Simulation summary

SrZrO3 in Imma by WC (remark: doubtful: it includes the strain energy of another functional's geometry) -> ΔHf -3.4 eV/atom; vs expt.: SrZrO3 (Pnma): formation enthalpy = -1767.3 kJ/mol, or -3.6634 eV/atom (298 K)
Sc2W2C3 in C2/m by HSE (remark: doubtful: it includes the strain energy of another functional's geometry) -> ΔHf -0.5 eV/atom